Task: estimate the HSE06-D3(BJ)//r²SCAN+rVV10 result for the reaction NH2* + H* → NH* + H2(g) (elimination from an adsorbed fragment; the group's H leaves with the other site's H) at two bonded surface atoms (Al-NH2 and N-H) on otherwise clean AlN(10-10) (1.23 nm² cell) (remark: not checked against measurements; other bonds change too; the path's product lies well above the lowest; the surface rearranged as it relaxed).
Answer: E_des of the gaseous product 0.16 eV

Q: What does RPBE on rescaled r²SCAN geometries give for a freestanding 0.62-nm-thick (010)-oriented thin film of titanium disilicide (Fddd) (with a the shortest axis and c the longest, 9 atomic layers, both faces Si-terminated and cut 0.72 Å above the next Ti layer, with 4.9 N atoms/nm² adsorbed in an ordered layer on the top face, 300 K, current along [100]) (remark: not checked against measurements; partly reconstructed from the ideal cut)?
A: The ballistic conductance divided by width (G_b/W) is 2.38 G₀/nm, the Sharvin conductance per unit area is 0.296 ×10¹⁵ S/m², the Sharvin conductance per unit area relative to the bulk value is 0.448, the (σ/τ)/(σ/τ)_bulk at equal constant τ is 0.210 and the ballistic conductance normalised by that of the bare film for the same transport direction is 0.599.

Q: What does HSE06 on r²SCAN geometries give for an O atom (bonded to 3 In and 1 Zn; 3.81 Å from the defect) at an O vacancy (charge +2; the missing O was bonded to 2 In and 2 Zn; nearest metals Zn at 2.1 Å, Zn at 2.2 Å, In at 2.3 Å, In at 2.8 Å and In at 3.3 Å) in amorphous In-Zn mixed oxide with a molar In-to-Zn ratio of 1:1 (remark: such values missed their lab check; a learned potential made the glass)?
A: The ¹⁷O C_Q is -1.74 MHz.

Task: estimate the r²SCAN with HSE06 band edges result for the gold interstitial (Au_i) in hafnium zirconate (P21) (an ordered alloy, with the pure elements as reservoirs) (remark: a lower state may be missing; not checked against measurements).
Answer: formation energy with the Fermi level at midgap 6.95 eV and most stable charge state with the Fermi level at midgap 1 e

Q: What does r2SCAN give for In solute at the Σ5(310)[001] STGB in fcc Rh (one solute atom per 0.91 nm²) (remark: not checked against measurements)?
A: The free surface segregation energy E_seg (bulk Rh substitutional reference, as-cleaved solute site, exothermic negative) is -1.34 eV.

Task: estimate the optB86b-vdW on r²SCAN geometries result for dipalladium silicide (P-62m).
Answer: ΔE_f -0.67 eV atom⁻¹
As measured, Pd2Si (P-62m) has a formation enthalpy of -240.2 kJ/mol.

Q: What does r2SCAN give for an extra Ar atom in amorphous Ta4N5 (in one cell, at the most stable site, with nearby atoms Ta 2.64, N 2.76, Ta 2.95, N 2.96, N 3.03, N 3.03, Ta 3.23, Ta 3.37 Å away, without zero-point energy) (remark: not checked against measurements; a cell of the glass isn't fully settled; a most stable site has a host atom moved to another place, and a lower one may have been missed; a learned potential made the glass)?
A: The dissolution energy at the most stable site per atom, from Ar gas is 2.42 eV.

Q: What does rev-vdW-DF2 give for an ordered monolayer of the aminosilane C10H16F9NSi (O-H* + R-SiMe2(NMe2) → O-SiMe2R* + HNMe2, R = 1H,1H,2H,2H-perfluorohexyl) on (0001)-oriented α-Al2O3 with a hydroxylated surface (15.3 bridging OH sites/nm²) (remark: this kind of calculation missed its lab check)?
A: The packing density with the lowest energy per molecule among 2.04, 2.56 and 3.41 is 2.04 molecules/nm².

Q: What does PBEsol give for Al at the Σ = 9 (114)[1-10] symmetric tilt grain boundary in fcc Ir (0.8 solute atoms per nm²) (remark: the same calculation in r2SCAN missed its lab check; a lower structure may exist)?
A: The segregation energy at the most stable site, relative to the most stable site in bulk Ir (negative = bound) is -0.42 eV.

Task: estimate the r²SCAN+rVV10 result for a Si atom (in C3H9O5Si; bonded to 3 O, and to O of the surface) of the adsorbed product of the step O-SiMe(OMe)2* + O3 → O-Si(OMe)2(OOOMe)* (earlier: SiMe(OMe)3 binds at O-H and loses OMe as MeOH) on α-cristobalite SiO2(101) surface with 4.9 single silanol groups per nm² (coverage 0.61 per nm²) (remark: the product may have lower forms).
Answer: minimum Si–O bond length 1.62 angstrom, maximum bond distance r_max(Si–O) 1.65 angstrom, Si–O bond length to the surface 1.60 angstrom and vertical distance above the highest heavy atom of the adsorbate-free surface 1.2 angstrom

Task: estimate the PBEsol ΔSCF on r²SCAN+rVV10 geometries result for an F atom (bonded to 3 Mo of the surface; one of 4 alike) of reacted SF4 (split into S (on Mo) and 4 × F (on Mo)) on bare Mo(110) (coverage 0.89 per nm²) (remark: its lab check passed, but had no case like this; other products may be lower).
Answer: F 1s core-level binding energy relative to E_F (calibrated against one experimental peak) 684.77 eV

Task: estimate the r2SCAN result for Si on Hf's site next to Ta on Hf's site in monoclinic HfO2 (P21/c) (charge 0, C1 symmetry, local vibrational mode: the 2nd highest of 2, mainly a stretch of O-Si) (remark: may lie within the host's longitudinal optical band).
Answer: normalized kinetic energy distribution (KED) weight in the mode for a neighboring O atom 1.67 Å away from the defect's Si 0.62 and kinetic energy distribution (KED) fraction for the Si atom in the defect 0.20

Q: What does r2SCAN give for cleavage along a (111) plane doped with Hf at Al sites in aluminium (Fm-3m) (3.63 Hf per nm² or 1 per 4 primitive cells of the plane, neutral cell, cut between atomic planes 2.30 Å apart, with Hf in the crystal before cleaving) (remark: estimated from the stress that remains)?
A: The expansion perpendicular to the sheet is 0.21 angstrom.

Q: What does HSE06 give for a silver substitutional (Ag_C) in cubic diamond (carbon) (net spin 3 μB at charge 0 and 2 μB at charge -1) (remark: the spin is unsure; such values missed their lab check)?
A: The PL band width W(0 K) for hole capture by the -1 state is 0.18 eV.

Task: estimate the r2SCAN result for a Ga atom (bonded to 4 O; 2.85 Å from the defect) at an O vacancy (charge +2; the missing O was bonded to 3 Ga; nearest metals Ga at 2.6 Å, Ga at 2.7 Å, Ga at 2.8 Å, Ga at 3.0 Å and Ga at 3.4 Å) in amorphous Ga-Zn mixed oxide with a molar Ga-to-Zn ratio of 5:1 (remark: not checked against measurements; a learned potential made the glass; without the cell's charged background, about 0.2 eV higher per unit of positive charge; with the core hole its sign may differ).
Answer: Ga 1s binding energy shift in the initial-state approximation, relative to the Ga mean in the pristine film -0.35 eV and change in the atom's initial-state Ga 1s binding energy on introducing the defect -0.12 eV

Q: What does r²SCAN on HSE06 geometries give for Cl on O's site next to Y on Zr's site in monoclinic ZrO2 (P21/c) (charge +1, spin 1/2, on the O site with 3 Zr at a mean 2.09 Å, about C1 symmetry, nucleus: Y with 6 O at 2.17 to 2.36 Å and 1 Cl at 2.74 Å, part of the defect, 3.76 Å from the atom with the most spin) (remark: this charge is never the stable one; the isotropic part lacks core polarization)?
A: The ⁸⁹Y isotropic hyperfine coupling constant is 0.39 MHz and the axial component b of the ⁸⁹Y hyperfine tensor (where A∥ = a + 2b) is -0.05 MHz.

Q: What does LAK with a full core hole on r²SCAN geometries give for an O atom (neighbours Ga at 1.77 Å (which has 3 O), Zn at 1.98 Å (4 O), Zn at 2.04 Å (4 O); 3.35 Å from the defect) at an O vacancy (charge +2; the missing O was bonded to 1 Ga and 2 Zn; nearest metals Zn at 1.7 Å, Ga at 2.6 Å, Zn at 3.1 Å, Zn at 3.2 Å and Ga at 3.3 Å) in amorphous Ga-Zn oxide (Ga:Zn = 1:2) (1 eV broadening, energy scale calibrated to ZnO's measured peak) (remark: such values missed their lab check; a learned potential made the glass)?
A: The X-ray absorption onset E_onset at the O K edge (0.25 Mb criterion) is 530.70 eV, the O K-edge XAS intensity-weighted average energy (IWAE, 528–548 eV) is 538.05 eV, the oxygen K-edge absorption peak energy (1st of 5 peaks) is 531.2 eV, the O K-edge absorption peak energy (2nd of 5 peaks) is 534.3 eV, the energy of the 3rd of 5 peaks in the O K-edge XAS spectrum is 535.8 eV and the O K-edge XAS peak position (4th of 5 peaks) is 542.6 eV.

Q: What does r²SCAN+rVV10//rev-vdW-DF2 give for chd adsorbed on Ru(0001) precovered with 4.9 C2H5 per nm² (1.02 nm² cell, chd: 1,3-cyclohexadiene) (remark: the same calculation in rev-vdW-DF2 missed its lab check on clean surfaces; the layer has a lower arrangement that the search missed; the search may have missed a lower arrangement of the layer)?
A: The adsorption energy E_ads (negative = bound) is -1.07 eV and the ΔE_ads relative to the clean surface (positive = weaker adsorption) is 1.82 eV.

Q: What does HISS give for an interfacial N dangling bond backed by two Al and one Ga, with F added, in SiO2 on the polar faces of Al0.25Ga0.75N (1.0 Å into the Al0.25Ga0.75N from interface 2, the N face, (000-1), of Al0.25Ga0.75N against SiO2) (remark: one site in one model; a lower structure may be missing; the passivant doesn't stay bonded at the defect; the defect moves or rebonds away from this site; the same calculation in HSE06 missed its lab check)?
A: The Fermi level position above the Al0.25Ga0.75N VBM where the stable charge state changes between 0 and -1 is 2.11 eV and the Fermi level position above the Al0.25Ga0.75N VBM where the stable charge state changes between -1 and -2 is 2.77 eV.

Task: estimate the ωB97X-D3(BJ) result for gaseous WH(CH3O)(CO)5.
Answer: dipole moment μ 0.46 D

Task: estimate the TASK result for C on Si's site near the interface of nitrided SiO2 on the polar faces of 4H-SiC (0.9 Å into the amorphous SiO2 from interface 2, the C face, (000-1), of 4H-SiC against nitrided SiO2, at a site bonded to 1 C + 3 O) (remark: one site in one model; one charge is only metastable; includes a wider rearrangement of the stack; not converged with the cell's size; the same calculation in HSE06 missed its lab check).
Answer: +2/0 trap level above the valence band edge of 4H-SiC -1.05 eV

Q: What does HSE06 give for Au on Si's site in 4H-SiC (P63mc) (4H polytype, charge +1, spin 1, on the hexagonal site of Si, about Cs symmetry, nucleus: C with 3 Si at 1.86 Å and 1 Au at 2.14 Å, with the most spin) (remark: the ground state is unsure)?
A: The ¹³C Fermi contact term a is 22.3 MHz, the axial component b of the carbon-13 hyperfine tensor (A∥ = a + 2b) is 17.3 MHz, the spin-up minus spin-down electron count in the atom's Voronoi cell is 0.391 electrons, the s contribution to the site's PAW-sphere spin magnetisation is 0.013 electrons and the spin-up minus spin-down p occupation in the atom's PAW sphere is 0.206 electrons.

Task: estimate the PBEsol on rescaled r²SCAN geometries result for H trapped at a vacancy of Si in NiSi2 (Fm-3m) (remark: not checked against measurements).
Answer: log₁₀(N_vac/N_host) for a trapped H fraction of 0.5 at T = 100 °C -14.5, log₁₀(N_vac/N_host) for a trapped H fraction of 0.5 at T = 400 °C -8.6 and log₁₀(N_vac/N_host) for a trapped H fraction of 0.5 at T = 800 °C -5.7

Task: estimate the HSE06 result for interstitial H near the interfaces of the HfO2/SiO2 stack on Si(110) (0.1 Å into the Si from interface 1, the upper (110) face of Si against SiO2, bonded to 1 O at charge +1, bonded to 1 Si at charge -1) (remark: one site in one model; a metastable level; its rebonding leaves an atom further out short of a bond; this method missed its lab check; includes rebonding).
Answer: energy level above the valence band of silicon for a vertical change of charge state from -1 to 0 0.56 eV, ionic relaxation energy in charge state 0 after a vertical transition from charge state -1 0.36 eV and mass-weighted distortion ΔQ (0/-1) 3.1 amu^½ Å